First-principles data

With HSE06, we obtain for a (01$\bar{1}$5)-oriented SnGe$_{7}$Te$_{8}$ surface in No. 160 (terminated by Sn over 3 Ge, from the bulk band edges) an ionization energy of 4.34 eV.
With r2SCAN with HSE06 band edges, we obtain for Sc on Hf's site in K2HfH6 in P-62m (in equilibrium with the phases into which the crystal would decompose) (remark: further charges may be stable) a formation energy with the Fermi level at midgap of 2.36 eV.
With r2SCAN, we obtain for a (101)-oriented Pd$_{2}$LuSi$_{2}$ surface in No. 139 (terminated by Lu over Pd and, on the other side, terminated by Pd over Si) an average surface energy of 1.65 J m⁻² and a mean surface stress (f$_{xx}$ + f$_{yy}$)/2 (tension positive) of 0.6 N/m.
Calculations on antisite Bi on the Ag sublattice ($\mathrm{Bi_{Ag}}$) in AgBi$_{3}$O$_{10}$P$_{2}$ in No. 1 with r2SCAN with HSE06 band edges (remark: further charges may be stable) yield an E$_{ZPL}$ (hole capture, initial charge +1) of 2.61 eV, an E$_{rel}$ (h⁺ capture at q = +1) of 1.28 eV, a mean energy of the phonons coupled to hole capture by a centre of charge +1 of 42 meV, a Huang–Rhys factor S (lower bound, hole capture, q = +1) of 30.7, a classical hole capture barrier (q = +1) of 0.34 eV and a peak photon energy emitted if hole capture by the +1 charge state is radiative of 1.33 eV.
Calculations on PdFeNi$_{2}$O$_{6}$ in No. 146 with r2SCAN yield a formation energy per atom of -1.05 eV/atom.
Calculations on a vacant Ge site ($\mathrm{Va_{Ge}}$) in germanium diselenide in No. 43 (under growth conditions most conducive to the defect, on the 8a site at (0, 0, 0)) with r2SCAN+rVV10 with HSE06 band edges (remark: further charges may be stable; From another starting structure this defect rearranged the whole cell, so a lower form exists, its energies are upper limits, and its levels may be wrong) yield a formation energy with the Fermi level at midgap of 1.37 eV.
Calculations on the (100) surface of BaCu5AgP2 in P4/mmm (ending in Cu3P2 over BaCu2Ag) with r2SCAN yield an E$_{vac}$ − E$_{F}$ of 5.09 eV.
With HSE06, we obtain for a (011)-oriented Sc$_{2}$TeS$_{2}$ surface in No. 71 (terminated by S over Sc, from the bulk band edges) an ionization energy of 5.82 eV.
Calculations on a vacant S site ($\mathrm{Va_{S}}$) in Ba$_{6}$Te$_{3}$SeS$_{2}$ in No. 12 (at the allowed chemical potentials that minimize its formation energy) with r2SCAN+rVV10 with HSE06 band edges (remark: further charges may be stable) yield a formation energy at the VBM for charge state +2 of -3.04 eV, a formation energy at the VBM for charge state +1 of -1.99 eV and a formation energy at the VBM for charge state 0 of 0.27 eV.
Calculations on a Ge-on-Sn substitution ($\mathrm{Ge_{Sn}}$) in Heusler SnTiRu$_{2}$ (at the allowed chemical potentials that minimize its formation energy) with r2SCAN with HSE06 band edges yield a formation energy with the Fermi level at midgap of 0.18 eV.
With r2SCAN, we obtain for a neutral vacant O site ($\mathrm{Va_{O}}$) in Gd$_{7}$O$_{12}$ in No. 148 (18f (0.04, 0.22, 0.4), under oxygen-rich growth conditions) an unrelaxed E$_{form}$ of 2.03 eV and a ΔM$_{tot}$ of 2 μB.
Calculations on the point defect Zn_As in K4ZnAs2 in R-3m, #166 with HSE06 yield a (+1/0) charge transition level above the VBM of 0.83 eV and a (+1/0) charge transition level below the CBM of 0.60 eV.